Computed values

Within DFT (r2SCAN), Mg$_6$Ni$_2$Ag (Immm) is found to have a resistivity times mean free path along worst axis of 16.7 ×10⁻¹⁶ Ω m².

Within DFT (r2SCAN), Mg$_3$Ni$_2$Ga$_9$ (Immm) is found to have a resistivity times mean free path along worst axis of 20.5 ×10⁻¹⁶ Ω m².

NbPd$_4$Cu$_5$ (P$\bar{1}$) was studied in DFT (r2SCAN), where its resistivity times mean free path along worst axis equals 21.9 ×10⁻¹⁶ Ω m².

BaAgTe2S4 (I-42m) was studied in r2SCAN+rVV10, where its resistivity times mean free path along worst axis equals 32.1 ×10⁻¹⁶ Ω m².

Within DFT (r2SCAN), Ni$_5$Zn$_4$In (P4/mmm) is found to have a resistivity times mean free path along worst axis of 13.1 ×10⁻¹⁶ Ω m².

Within r2SCAN+rVV10, Sr$_3$CaAs$_2$N (Immm) is found to have a resistivity times mean free path along worst axis of 124 ×10⁻¹⁶ Ω m².

Within DFT (r2SCAN), Ca6Ag2S (P21/c) is found to have a resistivity times mean free path along worst axis of 34.0 ×10⁻¹⁶ Ω m².

VFe$_4$ (I4/m) was studied in DFT (r2SCAN), where its resistivity times mean free path along worst axis equals 14.7 ×10⁻¹⁶ Ω m² and its spin polarisation of current equals 16 %.

ZrVFe (Imma) was studied in DFT (r2SCAN), where its resistivity times mean free path along worst axis equals 13.7 ×10⁻¹⁶ Ω m² and its spin polarisation of current equals -7 %.

CaYPt10 (Pmmm) was studied in DFT (r2SCAN), where its resistivity times mean free path along worst axis equals 13.5 ×10⁻¹⁶ Ω m².

Within DFT (r2SCAN), Sc$_2$CoAuC (P4/mmm) is found to have a resistivity times mean free path along worst axis of 19.7 ×10⁻¹⁶ Ω m².

Within DFT (r2SCAN), V$_3$CrMn (Cmcm) is found to have a resistivity times mean free path along worst axis of 17.3 ×10⁻¹⁶ Ω m² and a spin polarisation of current of -28 %.

Within r2SCAN+rVV10, Y$_6$Bi$_2$SbTe$_3$ (C2/m) is found to have a resistivity times mean free path along worst axis of 24.3 ×10⁻¹⁶ Ω m².

Ba4Sr4Ca5 (I4/m) was studied in DFT (r2SCAN), where its resistivity times mean free path along worst axis equals 98.7 ×10⁻¹⁶ Ω m² and its spin polarisation of current equals 51 %.

Within DFT (r2SCAN), Sc6SnGe2S3 (C2/m) is found to have a resistivity times mean free path along worst axis of 53.9 ×10⁻¹⁶ Ω m².

Within DFT (r2SCAN), Sc$_2$Cu$_7$ (R$\bar{3}$m) is found to have a resistivity times mean free path along worst axis of 14.3 ×10⁻¹⁶ Ω m².